crystal & symmetry & case & theory & result \\
\hline
WMoSTe3 & Pm & I substituting for Te (site 3 of 6), 1 in 12 & r2SCAN+D3(BJ) & density of states within about 0.4 eV of the Fermi level 0.305 states/eV per atom \\
OsTlOCl4 & - & sheet & DFT-PBEsol & work function 6.3 eV \\
CaCuO2 & P4/mmm & Ru substituting for Cu, 1 in 8 & DFT-PBEsol & density of states within about 0.4 eV of the Fermi level 0.218 states/eV per atom; spin polarisation near the Fermi level -18.80 %; net spin moment of the cell 3.388 μB \\
β-yttrium disilicate & - & substitutional Cu impurity at the Si site, 1/6 substitution & MACE-MPA-0 (machine-learned potential) & substitution energy 9.5 eV \\